Calculated properties

DFT (r2SCAN) gives Sc2Pt9In (P4/mmm) an average volume of scandium atoms by Bader partitioning of 9.1 Å^3, an average volume of platinum atoms by Bader partitioning of 17.7 Å^3 and an average volume of indium atoms by Bader partitioning of 12.9 Å^3.
r2SCAN+U+rVV10 gives Rb2KCrI6 (R-3) an average volume of rubidium atoms by Bader partitioning of 32.1 Å^3, an average volume of potassium atoms by Bader partitioning of 21.6 Å^3, an average volume of chromium atoms by Bader partitioning of 11.8 Å^3 and an average volume of iodine atoms by Bader partitioning of 52.9 Å^3.
DFT (r2SCAN) predicts that Ir5Zn (P4/mmm) has an average volume of iridium atoms by Bader partitioning of 14.8 Å^3 and an average volume of zinc atoms by Bader partitioning of 10.4 Å^3.
DFT (r2SCAN) gives K2BeO2 (P2_1/c) an average volume of potassium atoms by Bader partitioning of 19.2 Å^3, an average volume of beryllium atoms by Bader partitioning of 1.6 Å^3 and an average volume of oxygen atoms by Bader partitioning of 19.7 Å^3.
DFT (r2SCAN) gives Ca2Au4ZnSn3 (P-4m2) an average volume of calcium atoms by Bader partitioning of 15.5 Å^3, an average volume of gold atoms by Bader partitioning of 27.9 Å^3, an average volume of zinc atoms by Bader partitioning of 16.6 Å^3 and an average volume of tin atoms by Bader partitioning of 23.7 Å^3.
r2SCAN+rVV10 predicts that Na2CdSe2 (P3m1) has an average volume of sodium atoms by Bader partitioning of 9.5 Å^3, an average volume of cadmium atoms by Bader partitioning of 23.4 Å^3 and an average volume of selenium atoms by Bader partitioning of 40.3 Å^3.
r2SCAN+U+rVV10 gives InVI4 (C2/m) an average volume of indium atoms by Bader partitioning of 22.7 Å^3, an average volume of vanadium atoms by Bader partitioning of 13.4 Å^3 and an average volume of iodine atoms by Bader partitioning of 44.1 Å^3.
DFT (r2SCAN) gives ScNi4Al (F-43m) an average volume of scandium atoms by Bader partitioning of 10.0 Å^3, an average volume of nickel atoms by Bader partitioning of 13.7 Å^3 and an average volume of aluminum atoms by Bader partitioning of 10.8 Å^3.